Computed values

MgPtO₂ (11-20) in R-3m (8.9 Å thick film) was studied in PBE, where its calculated VBM–CBM gap equals 0.00 eV.

The (11-20) surface of GaBAsSb in R3m (3.8 Å film) was studied in PBE+D3(BJ) (remark: doubtful: it includes the strain energy of another functional's geometry), where its surface energy per unit area equals 0.80 J/m².

Within vdW-DF2, the (100) facet of cuprostibite (dicopper antimonide) (4.0 Å thick film) is found to have a N(E) within ~0.2 eV of EF of 0.791 states/eV per atom.

Within r2SCAN, AlGa₂B₃N₆ (010) in Cm (12.9 Å thick film) (remark: doubtful: the cells may differ in a second way, such as a distortion that only some of them made, so their differences needn't come from the stated change) is found to have an ionization potential of 4.97 eV.

InGaSeTe in R3m (with +1% equibiaxial strain parallel to (0001) in the ordered crystal's frame) was studied in PBE+D3(BJ), where its calculated electronic gap between occupied and empty levels equals 0.190 eV.

Within PBE, HfW (100) in Cmmm (6.7 Å thick film) is found to have a N(E) within ~0.2 eV of EF of 1.465 states/eV per atom.

δ-Ni₂Al₃ in P-3m1 was studied in PBE, where its average volume per atom equals 13.9 Å³ per atom.

Within SCAN, a (100)-oriented film of ordered W₀.₅Mo₀.₅Si₂ (film thickness ca. 8 Å, Miller indices {001} in the underlying tetragonal lattice, As substitution at the outermost Si positions) is found to have a N(E) within ~0.2 eV of EF of 0.680 states/eV per atom.

Within RPBE, a neutral Zr-on-Sn antisite (Zr_Sn) (site 2 of 3) in Hf₂ZrSn₃N₈ in P1 (28 atoms per supercell, pure elements as reference) (remark: doubtful: it includes the strain energy of another functional's geometry) is found to have an E_f of -4.46 eV.

Within r2SCAN, TiWO₅ (100) in Pmn2₁ (3.8 Å thick film) is found to have an average distance from each atom to its closest neighbor of 1.771 Å, a slab thickness between the outermost nuclei of 3.047 Å and a minimum interatomic distance of 1.715 Å.

Within PBEsol, a (11-20)-oriented film of SrLa (approx. thickness 12 Å, Ca instead of the outermost Sr) is found to have a N(E) within ~0.2 eV of EF of 1.868 states/eV per atom.

rutile titanium dioxide (101) in P4₂/mnm (9.9 Å thick film) was studied in PBEsol, where its average distance from each atom to its closest neighbor equals 1.838 Å, its slab thickness between the outermost nuclei equals 8.876 Å and its minimum interatomic distance equals 1.811 Å.